Calculated properties

Within r²SCAN with HSE06 band edges, the H$_\text{i}$ defect in TlHCO$_{2}$ [Pnna] is found to have an ε(+/-) − E$_{v}$ of 2.52 eV and an E$_{c}$ − ε(+/-) of 1.89 eV.

A Cl$_\text{C}$-Al$_\text{Si}$ pair in 4H-CSi [P6$_{3}$mc] was studied in HSE, where its ε(2+/+) − E$_{v}$ equals 2.18 eV, its E$_{c}$ − ε(2+/+) equals 0.96 eV, its ε(+/0) − E$_{v}$ equals 2.49 eV, its donor ionization energy (+/0) equals 0.65 eV, its acceptor ionization energy (0/-) equals 2.91 eV and its E$_{c}$ − ε(0/-) equals 0.23 eV.